Calculated properties

| Crystal | Space group | System | Theory | Remark | Result | measured |
|---|---|---|---|---|---|---|
| Sn2TiO4 | P4_2/mbc, No. 135 | substitutional niobium impurity at the titanium site (NbTi) | r2SCAN with HSE06 band edges | - | zero phonon line (hole capture at charge 0) 1.50 eV; classical barrier to nonradiative capture (hole capture at charge 0) 0.19 eV; emission peak if radiative (hole capture at charge 0) 0.75 eV | - |
| Ca2Al2O5 | Ima2 | Cr on Al's site, site 4a at 0 0 0.49, in the growth that favours it most | r2SCAN with HSE06 band edges | further charges may be stable | formation energy with Fermi level at valence band top (charge 0) 0.07 eV | - |
| HfBi2CaO6 | R3, No. 146 | substitutional chromium impurity at the hafnium site (CrHf), at the allowed chemical potentials that minimize its formation energy | r2SCAN with HSE06 band edges | further charges may be stable | formation energy with Fermi level at valence band top (charge +2) -2.21 eV; formation energy with Fermi level at valence band top (charge +1) -0.82 eV; formation energy with Fermi level at valence band top (charge 0) 0.66 eV; formation energy with Fermi level at valence band top (charge -1) 2.25 eV; formation energy with Fermi level at valence band top (charge -2) 6.14 eV; formation energy with Fermi level at valence band top (charge -3) 9.16 eV | - |
| Sb(0001) on rutile-type TiO2(110) | - | - | r2SCAN+rVV10 | - | spacing 2.54 Å | - |
| AgYSr2 | P4mm, No. 99 | - | DFT (r2SCAN) | - | field gradient Vzz (Y) 3.29 ×10²¹ V/m²; field gradient Vzz (Ag) -1.84 ×10²¹ V/m² | - |
| Ir2KAs2 | I4/mmm, No. 139 | - | DFT (r2SCAN) | - | field gradient Vzz (Ir) 11.9 ×10²¹ V/m²; field gradient's asymmetry (Ir) 0.00 | - |
| CuGa2O(SeO3)3 | Pmna | - | r2SCAN shifted to the HSE06 gap | - | onset of direct absorption at 10 per μm 4.73 eV | - |
| K2P3 | Fmmm, No. 69 | electrons in the conduction band | HSE06+SOC | - | highest power factor over relaxation time (with a coefficient of at least 100 microvolt per K, 300 K) 4.2 ×10¹⁰ W/(m K² s) | - |
| CdZn4Te4S | Imm2 | - | r2SCAN+rVV10 and r2SCAN | - | hole polaron mass 0.39 m_e | - |
| InZnGdSe3 | Cmcm, No. 63 | - | r2SCAN+rVV10 | - | mean spins with what they induce (Gd) 7 μB | - |
| PtPd3Sb | C2/m, No. 12 | - | DFT (r2SCAN) | - | field gradient Vzz (Pt) -9.55 ×10²¹ V/m²; field gradient's asymmetry (Pt) 0.52 | - |
| anti-K2NiF4-type Ba4Sb2O | - | electrons in the conduction band | HSE06+SOC | - | highest power factor over relaxation time (900 K) 15 ×10¹⁰ W/(m K² s) | - |
| FePbBrCl4 | P-1, No. 2 | - | r2SCAN+U+rVV10 | - | electron mass (along [1−11]) 28 m_e | - |
| BeKP3O9 | P2_12_12_1, No. 19 | calculated at 300 K | DFT (r2SCAN) | - | lattice thermal conductivity 1.5 W/(m K); isotopically pure lattice thermal conductivity 1.5 W/(m K); lattice thermal diffusivity 0.79 mm²/s; heat capacity weighted anharmonic linewidth percent of frequency 2.3 | - |
| La6PN4 | Cmcm, No. 63 | - | DFT (r2SCAN) | - | energy of formation -1.45 eV/atom | - |
| AsTeSe3 | P21/m | electrons | HSE06+SOC | - | Seebeck coefficient at 600 K (doping 1e+18 per cm³) 5 μV/K; Seebeck coefficient at 600 K (doping 1e+19 per cm³) 5 μV/K; Seebeck coefficient at 600 K (doping 1e+21 per cm³) 7 μV/K | - |
| AlAuBa | P2_13, No. 198 | Au-197 Moessbauer spectrometry | DFT (r2SCAN) | - | quadrupole splitting (Au) 4.50 mm/s; field gradient Vzz (Au) 42.4 ×10²¹ V/m²; field gradient's asymmetry (Au) 0.00 | - |
| PdCoTe6 | P-1, No. 2 | - | DFT (r2SCAN) | - | theoretical band gap with spin-orbit coupling 0.00 eV | - |
| ScGdBr6 | C2, No. 5 | - | r2SCAN+rVV10 | - | rms displacement along one axis at 0 K (Gd) 0.042 Å; rms displacement along one axis at 0 K (Sc) 0.051 Å; rms displacement along one axis at 0 K (Br) 0.054 Å | - |
| Pu2NpRb3S6 | C2/m, No. 12 | - | r2SCAN+rVV10 shifted to the HSE06 gap | - | refractive index at 589 nm (at 3° from a) 3.19; refractive index at 589 nm (along b) 3.70 | - |
| amorphous Ge–Sb–Te–Se (27 at.% Ge, 29 at.% Sb, 36 at.% Te and 8 at.% Se) | - | - | r2SCAN with HSE06's shift | a learned potential made the glass; this method failed a lab check: Tauc gap, between like materials | theoretical Tauc gap 0.488 eV | - |
| CsSiP2O7F | P2_1, No. 4 | - | DFT (r2SCAN) | - | rms displacement along one axis at 298 K (Cs) 0.139 Å; rms displacement along one axis at 298 K (Si) 0.080 Å; rms displacement along one axis at 298 K (P) 0.079 Å; rms displacement along one axis at 298 K (O) 0.102 Å; rms displacement along one axis at 298 K (F) 0.109 Å | - |
| InP3/H-terminated diamond(100) contact | - | - | DFT (r2SCAN) | - | interface energy 1.35 J/m² | - |
| perovskite calcium metaplumbate | - | - | r2SCAN+SOC | The undoped crystal's own electrons and holes change the coefficient by 10 μV/K or more up to 10¹⁸ per cm³ at 900 K, and the second set's often at heavier doping and lower temperature too. Those values hang on the gap, and on giving electrons and holes the same relaxation time. r2SCAN usually makes a gap too narrow. HSE06 gives these bands a gap of 1.70 eV | undoped Seebeck coefficient (600 K) -558 μV/K | - |
| Al6Fe10B | P-31m, No. 162 | - | r2SCAN+SOC | - | magnetic anisotropy constant -0.072 MJ/m³; magnetic anisotropy energy -0.0094 meV per magnetic atom | - |
| AuPd4La2Si3 | P-4m2, No. 115 | - | DFT (r2SCAN) | - | field gradient Vzz (Au) 17.2 ×10²¹ V/m²; field gradient's asymmetry (Au) 0.00 | - |
| SrGeS2 | Pmc2_1, No. 26 | - | DFT (r2SCAN) | - | rms displacement at 298 K (S, a) 0.103 Å; rms displacement at 298 K (S, b) 0.108 Å; rms displacement at 298 K (S, c) 0.099 Å | - |
| V2Cr3Mn3O16 | P1, No. 1 | - | r2SCAN+U shifted to the HSE06 gap | - | direct absorption at 589 nm 5.3 per μm | - |
| GaCaBaF7 | P2/c, No. 13 | holes | HSE06+SOC | The holes are so heavy that they may hop rather than move in bands, which the calculation assumes | Seebeck coefficient at 900 K (doping 1e+18 per cm³) 840 μV/K; Seebeck coefficient at 900 K (doping 1e+19 per cm³) 641 μV/K; Seebeck coefficient at 900 K (doping 1e+20 per cm³) 443 μV/K; Seebeck coefficient at 900 K (doping 1e+21 per cm³) 251 μV/K | - |
| AlIrFeHf | F-43m, No. 216 | - | HSE06+SOC | - | undoped conductivity over relaxation time (900 K) 0.0035 ×10¹⁸ per Ω m s | - |
| Ir2Mg3Si | Fd-3m, No. 227 | Ir-193 Moessbauer spectrometry | DFT (r2SCAN) | - | quadrupole splitting (Ir) -2.67 mm/s; field gradient Vzz (Ir) -17.3 ×10²¹ V/m²; field gradient's asymmetry (Ir) 0.00 | - |
| BaAg2SnS4 | I222 | on the r2SCAN structure | G0W0 and the Wannier-Mott model, for the lowest exciton, which may be dark or indirect | estimated for the indirect exciton, with the direct one at 2.33 eV, and with the binding by the Wannier–Mott model | theoretical optical gap 1.64 eV | band gap 1.88 eV (orthorhombic, single crystal) |